DFT results

Q: What does PBEsol give for Pt₂GeSi (Pmc2₁, orthorhombic)?
A: The formation energy per atom is -0.61 eV per atom.

Q: What does rev-vdW-DF2 give for ZrSi2O6 (C222) (remark: doubtful: it includes the strain energy of another functional's geometry)?
A: The formation energy per atom is -3.04 eV per atom.

Task: estimate the PBE result for TiZrGe₂ (P6̄m2, hexagonal).
Answer: DOS(E_F) 0.868 states/eV per atom and avg. Fermi velocity v_F 3.558 10⁵ m/s

Q: What does LDA give for YScAl₂N₄ (P2/m, monoclinic) (-1% biaxial strain in the (001) plane)?
A: The longest N–neighbour distance in the first coordination sphere is 2.273 angstrom and the (001) out-of-plane strain is 0.439 %.

Task: estimate the PBEsol result for alpha-quartz GeO2 (P3221) (remark: doubtful).
Answer: mean NN distance 1.769 angstrom

Q: What does SevenNet-0 (machine-learned potential) give for ScAlO3 (R-3) (R3 order with 64% unlike pairs)?
A: The G_H is 92.00 GPa, the Young's modulus E in the Hill approximation is 238.2 GPa, the highest phonon frequency at q = 0 for the cell used in the calculation is 736.8 cm⁻¹ and the configurational energy (R3c ordering taken as zero) is 10.41 meV per atom.
As measured, ScAlO3 (perovskite, Pnma) has a shear modulus of 140 GPa (isotropic aggregate).

Q: What does PBE+D3(BJ) give for TaMoS₃Se (P3m1, trigonal)?
A: The lattice parameter a is 3.257 angstrom, the c is 12.20 angstrom, the ρ_calc is 6.696 g/cm³ and the mean NN distance is 2.455 angstrom.

Task: estimate the MACE-MPA-0 (machine-learned potential) result for marcasite-type RuAs2 (Pnnm) (+2.4% biaxial strain in the (001) plane, other dimensions held).
Answer: lowest zone-centre optic mode frequency (negative when imaginary) 112.0 cm⁻¹